First-principles data

[r²SCAN+D3(BJ)] MgAl2Se4 (I-42m): electron effective mass m* = 0.22 m₀
[MACE-MPA-0+D3(BJ) (machine-learned potential)] ZnSiO3 (zinc metasilicate) (Amm2): bulk modulus B = 104 GPa; vs experimental value: ZnSiO3 (ilmenite): bulk modulus = 216 GPa (K' assumed 4, static compression XRD)
[rVV10] La4Pd2Zn2BC (I4/mmm), -1.2% uniaxial strain along [100]: D(E) averaged from about 0.2 eV below to about 0.2 eV above EF = 0.669 states/eV per atom
[HSEsol+SOC] Cd7S2Se3Te2 (R3m): calculated minimum direct energy gap = 0.363 eV
[PET-OMat-S (machine-learned potential)] RbPbI3 (rubidium triiodoplumbate) (I4/mcm), on the lattice of CsPbI3 (remark: without LO-TO splitting): ω_max(Γ) = 105 1/cm
[DFT (PBEsol)] SrMn2As2 (P-3m1), on the lattice of SrMn2P2: magnetic moment = 0.76 μB/atom
[HSE06+D3(BJ)] ordered Zr0.5Ti0.5S3 (Pm): volume = 18.6 Å3/atom
[DFT (r2SCAN)] InAl3P3Bi (P3m1), at 4.5 GPa: D(E) averaged from about 0.2 eV below to about 0.2 eV above EF = 0.069 states/eV per atom
[optB86b-vdW] HfNi4Cu (F-43m): calculated band gap = 0.00 eV
[optB86b-vdW] MgCd2Hg2Se5 (I-4m2), -3.6% uniaxial strain along [110]: strain energy = 2.318 meV atom⁻¹, uniaxial stress (tension positive) = -0.650 GPa
[DFT (r2SCAN)] Sc2AlGaN4 (C2/m): average nearest-neighbor distance at the 6-coordinate Al site = 2.097 Å
[PET-OMat-S (machine-learned potential)] TaIrRhZn (I-4m2), -0.75% uniaxial strain along [001] (remark: without LO-TO splitting): ω_max(Γ) = 192 1/cm
[DFT (r2SCAN)] titanium(IV) oxide(B): calculated band gap = 3.19 eV; vs experimental value: band gap = 3.0 eV (TiO2 (B), n-type)
[DFT (PBEsol)] MgSn2HgTe4 (P2/m): bulk modulus B = 50 GPa
[DFT (r2SCAN)] Cs2PbCl2At2 (I4/mmm), at 1.5 GPa: static dielectric constant ε0 = 8.9
[hybrid DFT (HSE06)] Ta3NbAsSb3 (Cm) (remark: doubtful: it includes the strain energy of another functional's geometry): ΔEf = -0.27 eV/atom
[PET-MAD-S 1.6 (machine-learned potential)] ordered Mo0.75W0.25O3 (P1) (remark: without LO-TO splitting): ω_max(Γ) = 997 1/cm
[HSE12s+SOC] InAuSb2 (Pmm2) (remark: doubtful: the cells may differ in a second way, such as a distortion that only some of them made, so their differences needn't come from the stated change): lowest ω_opt(Γ) (< 0 if imaginary) = 43.32 1/cm
[TM] epsilon-tantalum(III) nitride (P-62m), +0.8% biaxial strain in the (0001) plane: calculated band gap = 0.00 eV; vs experimental value: unstrained TaN (ε, hexagonal, P-62m): band gap = 0 eV (a metal, no gap)
[MS2] Pd2GaSi (P4/mmm) (remark: doubtful: it includes the strain energy of another functional's geometry): ΔEf = -0.43 eV/atom
[HSE12] TiSn3Te7S (Pm): calculated band gap = 0.00 eV
[HISS] TaMn4Ru (F-43m): lowest ω_opt(Γ) (< 0 if imaginary) = 141.9 1/cm
[r²SCAN+rVV10] HfSnGe2O8 (Pmmm): volume = 10.7 Å3/atom
[PET-OMat-S (machine-learned potential)] Ag2ZnVTe4 (I-4) (remark: without LO-TO splitting): ω_max(Γ) = 263 1/cm